Simulation summary

formula, case, method, remark, result
amorphous InGaZnO4 of low density (5.53 g/cm³), "Ga atom (bonded to 4 O; 3.75 Å from the defect) at an O vacancy (charge +2; the missing O was bonded to 1 Ga and 2 Zn; nearest metals Zn at 2.3 Å, Ga at 2.3 Å, Ga at 3.0 Å, Zn at 3.2 Å and Ga at 3.8 Å)", LAK on r2SCAN geometries, such values missed their lab check; a learned potential made the glass; includes a lasting rearrangement of the glass, quadrupole coupling C_Q of ⁷¹Ga -12.7 MHz
amorphous In-Ga-Zn-O (In:Ga:Zn = 1:2:1), "Ga atom (bonded to 4 O; 3.37 Å from the defect) at interstitial H (charge +1; as a hydroxyl; nearest metals Zn at 2.4 Å, In at 2.6 Å, In at 2.6 Å, Ga at 2.9 Å and Ga at 3.0 Å)", r2SCAN meta-GGA, "such values missed their lab check; a learned potential made the glass; the sign means little, as η is near 1", quadrupole coupling C_Q of ⁷¹Ga 12.7 MHz; field-gradient asymmetry η 0.91
amorphous In-Ga-Zn-O (In:Ga:Zn = 1:1:2), "Ga atom (bonded to 4 O and 1 H; to 4 O without the defect; 1.78 Å from the defect) at an O vacancy holding one H (charge -1; as H on metal; the missing O was bonded to 2 Ga and 1 Zn; nearest metals In at 1.8 Å, Zn at 2.1 Å, Ga at 2.7 Å, In at 3.0 Å and Ga at 3.1 Å)", LAK on r2SCAN geometries, "such values missed their lab check; a learned potential made the glass; it may ionize in a larger cell; metals trap two of the electrons, and in HSE06 such forms are almost never as stable as charge +1", quadrupole coupling C_Q of ⁷¹Ga 22.5 MHz
non-crystalline Ga2O3, "Ga atom (bonded to 4 O at 1.83 to 1.86 Å), pristine, quenched model 3", LAK on r2SCAN geometries, such values missed their lab check; a learned potential made the glass, quadrupole coupling C_Q of ⁷¹Ga 28.0 MHz
amorphous In-Ga-Zn-O (In:Ga:Zn = 3:1:1), "Ga atom (bonded to 4 O at 1.84 to 1.90 Å), pristine, quenched model 4", LAK on r2SCAN geometries, such values missed their lab check; a learned potential made the glass, quadrupole coupling C_Q of ⁷¹Ga -15.1 MHz
amorphous gallium-zinc oxide (1:1 Ga:Zn), "Ga atom (bonded to 4 O at 1.80 to 1.90 Å), pristine, quenched model 1", HSE06 on r2SCAN geometries, such values missed their lab check; a learned potential made the glass, quadrupole coupling C_Q of ⁷¹Ga 15.1 MHz
amorphous In-Ga-Zn-O (In:Ga:Zn = 4:2:3), "Ga atom (bonded to 4 O; 3.76 Å from the defect) at an O vacancy holding two H (charge 0; as two H on metals; the missing O was bonded to 2 In and 2 Ga; nearest metals Ga at 1.7 Å, Ga at 2.2 Å, In at 2.4 Å, In at 2.4 Å and Zn at 3.6 Å)", LAK on r2SCAN geometries, such values missed their lab check; a learned potential made the glass, quadrupole coupling C_Q of ⁷¹Ga -6.3 MHz
amorphous In-Ga-Zn-O (In:Ga:Zn = 5:1:6), "Ga atom (bonded to 5 O; 3.97 Å from the defect) at interstitial H (charge -1; as a hydroxyl; nearest metals Zn at 2.1 Å, In at 2.4 Å, Zn at 2.5 Å, Zn at 2.6 Å and Zn at 2.9 Å)", HSE06 on r2SCAN geometries, "such values missed their lab check; a learned potential made the glass; the structure isn't a minimum in HSE06; it may ionize in a larger cell; metals trap two of the electrons, and in HSE06 such forms are almost never as stable as charge +1; includes a lasting rearrangement of the glass", quadrupole coupling C_Q of ⁷¹Ga 10.5 MHz
amorphous In-Ga-Zn-O (In:Ga:Zn = 4:1:1), "Ga atom (bonded to 4 O; 3.23 Å from the defect) at interstitial H (charge -1; as a hydroxyl; nearest metals In at 2.4 Å, Zn at 2.6 Å, In at 2.8 Å, In at 2.8 Å and In at 3.1 Å)", HSE06 on r2SCAN geometries, "such values missed their lab check; a learned potential made the glass; metals trap two of the electrons, and in HSE06 such forms are almost never as stable as charge +1; includes a lasting rearrangement of the glass", quadrupole coupling C_Q of ⁷¹Ga 18.8 MHz
amorphous In-Ga-Zn-O (In:Ga:Zn = 1:1:4), "Ga atom (neighbours O at 1.80, 1.80, 1.82 and 1.92 Å; nearest metal Zn at 2.91 Å; 2.46 Å from the defect) at interstitial H (charge +1; as a hydroxyl; nearest metals Ga at 2.5 Å, Zn at 2.5 Å, Zn at 2.5 Å, Zn at 2.6 Å and Zn at 2.9 Å)", HSE06 on r2SCAN geometries, such values missed their lab check; a learned potential made the glass, quadrupole coupling C_Q of ⁷¹Ga 13.5 MHz; field-gradient asymmetry η 0.69
amorphous gallium-zinc oxide (2:1 Ga:Zn), "Ga atom (bonded to 4 O at 1.83 to 1.89 Å), pristine, quenched model 2", LAK on r2SCAN geometries, such values missed their lab check; a learned potential made the glass, quadrupole coupling C_Q of ⁷¹Ga -13.8 MHz
amorphous In-Ga-Zn-O (In:Ga:Zn = 2:2:1), "Ga atom (bonded to 4 O at 1.86 to 1.92 Å), pristine, quenched model 1", HSE06 on r2SCAN geometries, "such values missed their lab check; a learned potential made the glass; the sign means little, as η is near 1", quadrupole coupling C_Q of ⁷¹Ga -14.7 MHz